When B24 K3 Lu1 (Amm2) is calculated with r2SCAN meta-GGA, the reflectance dip wavelength is 730 nm and the dip reflectance is 7 %.

We ran r²SCAN+U+rVV10 on Cd5 Cl16 Mn3 (Cm) and found that its volume is 24.2 Å³ per atom.

We ran r²SCAN+rVV10 on Cs2TcOBr5 (I4mm) and found that its electron mass m* in the basal (ab) plane is 10 m_0 and its electron mass parallel to the c-axis is 5.4 m_0.

When Y2NiAlSi (Imm2) is calculated with r2SCAN meta-GGA, the energy width ΔE of the hyperbolic window is 0.00 eV and the absorptive part ε2 of the interband dielectric function averaged from 800 to 2500 nm is 38.

We ran HSE06 hybrid DFT on Bi2 O8 Os1 Sr1 (Cmmm) and found that its computed smallest direct gap is 0.75 eV, its computed energy gap including spin-orbit interaction is 0.51 eV and its computed smallest same-k valence-to-conduction gap with SOC is 0.72 eV.

When F6 K1 Ni1 Tl1 (P-31c) is calculated with r²SCAN+U, the site-resolved magnetic moment (Ni) is 1.75 Bohr magnetons and the site-resolved magnetic moment (F) is 0.03 Bohr magnetons.

When Cu1 In1 Sc1 Y1 (F-43m) is calculated with r2SCAN meta-GGA, the Y 4d orbital occupancy per atom is 2.3, the band center ε_4d − EF of occupied Y states is -2.10 eV, the Sc 3d orbital occupancy per atom is 1.7, the band center ε_3d − EF of occupied Sc states is -1.65 eV, the Cu 3d orbital occupancy per atom is 9.7 and the band center ε_3d − EF of occupied Cu states is -2.91 eV.

When Li1 Rb1 Sb2 Sn1 (I-4m2) is calculated with r²SCAN+rVV10, the Rb 4p orbital occupancy per atom is 6.0, the band center ε_4p − EF of occupied Rb states is -11.98 eV, the Sn 5s orbital occupancy per atom is 1.4, the band center ε_5s − EF of occupied Sn states is -7.92 eV, the Sn 5p orbital occupancy per atom is 2.6 and the Sb 5s orbital occupancy per atom is 1.7.

We ran r²SCAN+rVV10 shifted to the HSE06 gap on Br1 Cl3 Hg1 K2 (R-3m) and found that its zero-frequency electronic refractive index is 1.69, its clamped-ion dielectric permittivity ε(∞) is 2.85, its n at 589 nm is 1.73, its long-wavelength birefringence is 0.034, its birefringence value (Δn) at λ = 589 nm is 0.042 and its νd is 24.

When Pt2 Sc1 Y2 (P4/mbm) is calculated with r2SCAN meta-GGA, the reflectivity (450 nm) is 43 %, the reflectivity (550 nm) is 55 %, the reflectivity (633 nm) is 58 % and the reflectivity (650 nm) is 58 %.

When Sc2 Zn1 Zr1 (Imm2) is calculated with r2SCAN meta-GGA, the imaginary part of the interband dielectric function at 3 eV is 13 and the imaginary part of the interband dielectric function at 5 eV is 5.5.

We ran r²SCAN + spin-orbit coupling on cinnabar-type HgTe and found that its hole-band spin splitting is 48 meV, its valence-band spin-splitting coefficient α is 0.60 eV Å, its magnitude of the conduction-band spin splitting is 3 meV and its spin-splitting coefficient αCB is 0.24 eV Å.